We ran r2SCAN+rVV10 on the reaction Si2H6(g) → Si2H5* + H* (dissociative adsorption; Si2H5 goes to the Ge atom and H to the Si atom) at the two atoms of one dimer (bare Si and bare Ge) on clean Si(001)-(2×1) surface (periodic surface cell, 2.36 nm²) and found that its product-state bond length of the newly formed Si–Ge bond is 2.38 Å and its product-state bond length of the newly formed H–Si bond is 1.49 Å.